First-principles data

At the transition-state theory on rev-vdW-DF2//r2SCAN+rVV10 (no better than guessing on published processes) level, the initial uptake of (2,4-dimethylpentadienyl)(ethylcyclopentadienyl)ruthenium with no inhibitor on clean (0001) surface of ruthenium in comparison with amorphous TiO₂ bearing 4.1 OH per square nanometer (under 10 Pa of precursor) (remark: this method missed its lab check on sticking probabilities; first steps on ideal surfaces, not a film's selectivity; one patch of a glass that a learned potential made; this approach missed its lab check on selectivity; uptake on Ru(0001) may be too high; uptake on TiO2 is rough) shows a log10 of the uptake rate ratio of Ru(0001) to TiO₂ at 150 °C of 3.4, a log10 of the uptake rate ratio of Ru(0001) to TiO₂ at 250 °C of 3.1 and a log10 of the uptake rate ratio of Ru(0001) to TiO₂ at 350 °C of 3.5.